First-principles data

1. bare silicon (111) in the adatom and rest-atom (2×2) reconstruction, C atom (in CH3; bonded to 3 H, and to Si of the surface) of reacted AlMe3 (split into C2H6Al (on Si) and CH3 (on Si)), coverage 0.65 × 10¹⁴ cm⁻²: PBEsol ΔSCF on r2SCAN+rVV10 geometries (remark: its lab check passed, but had no case like this; the real surface's full reconstruction is left out; other products may be lower) C 1s core ionization energy (relative to the vacuum level of the surface with no adsorbate, calibrated using one experimental peak) 288.60 eV
2. non-crystalline HfO2 carrying 6.7 OH per nm² of surface, C atom (in a molecule with no bond to the surface; bonded to 3 H and Si; one of 6 alike) of intact adsorbed SiMe3(NHSiMe3), coverage 0.84 × 10¹⁴ cm⁻²: HSE06 ΔSCF on r2SCAN+rVV10 geometries (remark: its lab check passed, but had no case like this; one small patch, and a learned potential made the glass) C 1s core ionization energy (relative to the vacuum level of the surface with no adsorbate, calibrated using one experimental peak) 288.80 eV
3. bare a-Al2O3 surface, C atom (in C2H5S; bonded to 3 H and C) of reacted EtSH (split into C2H5S (on Al) and H (on O)), coverage 0.90 × 10¹⁴ cm⁻²: r2SCAN ΔSCF on r2SCAN+rVV10 geometries (remark: its lab check passed, but had no case like this; one small patch, and a learned potential made the glass; other products may be lower) C 1s core ionization energy (relative to the vacuum level of the surface with no adsorbate, calibrated using one experimental peak) 289.77 eV
4. adsorbate-free W (110) facet, C atom (bonded to O and Ru, and to 3 W of the surface) of intact adsorbed RuCpEt(CO)2, coverage 0.88 × 10¹⁴ cm⁻²: RPBE ΔSCF on r2SCAN+rVV10 geometries (remark: its lab check passed, but had no case like this) BE(C 1s) relative to the Fermi edge with single-line experimental calibration 284.72 eV
5. Ir(111) slab with a p(2×2) array of O adatoms in threefold fcc positions (¼ monolayer), C atom (bonded to H and 2 C, and to Ir of the surface; one of 3 alike) of intact adsorbed CpH, coverage 0.98 × 10¹⁴ cm⁻²: RPBE ΔSCF on r2SCAN+rVV10 geometries (remark: its lab check passed, but had no case like this; a bond of the surface opens) BE(C 1s) relative to the Fermi edge with single-line experimental calibration 283.83 eV
6. OH-terminated α-cristobalite SiO2(101) bearing 4.9 single Si–OH groups per square nanometer, C atom (in C5H5O3Ru; bonded to H, O and 2 C; one of 2 alike) of the adsorbed product of the step O-Ru(C5H5)* + O3 → O-Ru(C5H5O3)* (earlier: RuCp2 binds at O-H and loses Cp as CpH), coverage 0.61 × 10¹⁴ cm⁻²: HSE06 ΔSCF on r2SCAN+rVV10 geometries (remark: its lab check passed, but had no case like this; the product may have lower forms) C 1s core ionization energy (relative to the vacuum level of the surface with no adsorbate, calibrated using one experimental peak) 292.21 eV
7. adsorbate-free Al (111) facet, C atom (bonded to F and 2 C; one of 2 alike) of intact adsorbed hexafluorobutadiene, coverage 0.91 × 10¹⁴ cm⁻²: RPBE ΔSCF on r2SCAN+rVV10 geometries (remark: its lab check passed, but had no case like this; at best metastable, as a reacted form is lower) BE(C 1s) relative to the Fermi edge with single-line experimental calibration 286.17 eV
8. clean NiSi(010) (Pnma setting, b the shortest axis), C atom (bonded to H, 2 C and Co; one of 5 alike) of intact adsorbed CoCp2, coverage 0.89 × 10¹⁴ cm⁻²: RPBE ΔSCF on r2SCAN+rVV10 geometries (remark: its lab check passed, but had no case like this; the thin slab distorts; the surface is metastable, as it has a lower form; partly dissociated, with a bond stretched by over 18%; a bond of the surface opens) BE(C 1s) relative to the Fermi edge with single-line experimental calibration 284.61 eV
9. clean (-111) face of ZrO2 in the monoclinic phase, C atom (bonded to 3 H and C; 1.9 Å above the adsorbate-free surface's top heavy atom; one of 2 alike) of intact adsorbed AlEt3, coverage 0.75 × 10¹⁴ cm⁻²: HSE06 ΔSCF on r2SCAN+rVV10 geometries (remark: its lab check passed, but had no case like this) C 1s core ionization energy (relative to the vacuum level of the surface with no adsorbate, calibrated using one experimental peak) 289.63 eV
10. bare β-Ga2O3 (010) surface, C atom (bonded to 3 H and N; one of 2 alike) of intact adsorbed SiMe3(NMe2), coverage 0.73 × 10¹⁴ cm⁻²: HSE06 ΔSCF on r2SCAN+rVV10 geometries (remark: its lab check passed, but had no case like this; the surface is metastable, as it has a lower form) C 1s core ionization energy (relative to the vacuum level of the surface with no adsorbate, calibrated using one experimental peak) 291.65 eV
11. bare Ru(0001), C atom (in C14H18Ru; bonded to 2 H and 2 C; one of 2 alike) of reacted Ru(EtCp)2 (rearranged), coverage 0.99 per nm²: r2SCAN ΔSCF on r2SCAN+rVV10 geometries (remark: its lab check passed, but had no case like this; other products may be lower; the hole is probably overscreened in this small cell; a charge-transfer final state, so the main line may lie higher) BE(C 1s) relative to the Fermi edge with single-line experimental calibration 285.59 eV
12. adsorbate-free Ta (110) facet, C atom (in CH3Ga; bonded to 3 H and Ga) of reacted GaMe3 (split into CH3Ga (on Ta) and 2 × CH3 (on Ta)), coverage 0.81 × 10¹⁴ cm⁻²: r2SCAN ΔSCF on r2SCAN+rVV10 geometries (remark: its lab check passed, but had no case like this; other products may be lower; a charge-transfer final state, so the main line may lie higher) BE(C 1s) relative to the Fermi edge with single-line experimental calibration 283.67 eV